Calculated properties

Calculations on a neutral missing scandium atom in Sc3NiGa3Si2 [P31m, trigonal] (27-atom host supercell, chemical potentials taken from the elemental phases) with HSE06 (remark: doubtful: it includes the strain energy of another functional's geometry) yield an energy of formation of 2.67 eV. With BEEF-vdW, we obtain for a substitutional chromium impurity at the germanium site in thortveitite-type indium germanate (1/8 substitution) a total magnetic moment per cell of 1.999 μ_B and a maximum local spin moment of 1.803 μ_B. With r2SCAN+rVV10, we obtain for a neutral Ni-on-Ti antisite in TiNi2Al [P63/mmc] (32-atom cell, from the pure elements) an energy of formation of 2.09 eV. With vdW-DF2, we obtain for a substitutional gold impurity at the silver site (site 1 of 2) in TiAg3Zn12 [P4/mmm, tetragonal] (1/6 substitution) (remark: doubtful: it includes the strain energy of another functional's geometry) a substitutional energy of -0.31 eV. With BLYP+U+SOC, we obtain for a slab model of the (100) surface of LaCoNiAs2 (thickness ≈ 8 Å) a near-Fermi-level density of states (DOS, window half-width ≈ 0.2 eV) of 0.835 states/eV per atom, a maximum local spin moment of 0.520 μ_B and a highest atom-resolved orbital moment mL in absolute value of 0.047 μ_B. Calculations on Ge substituting for Si (site 3 of 4) in SiO2 [P21/c] (1 in 16) with r2SCAN yield a substitutional energy of 3.95 eV. Calculations on europium hydride bromide [P4/nmm, tetragonal] with r2SCAN yield an elastic tensor component C13 of 28.42 GPa, an elastic tensor component C33 of 39.93 GPa, an elastic tensor component C44 of 30.11 GPa, a maximum local spin moment of 6.816 μ_B and a Poisson's ratio from the Hill-averaged bulk and shear moduli of 0.240. With HSE06, we obtain for Cs substituting for K in KNbO3 [Amm2] (1 in 6) a calculated largest spacing between adjacent energy levels near the Fermi level of 3.820 eV and a calculated energy separation between the highest filled and lowest empty states of 3.820 eV.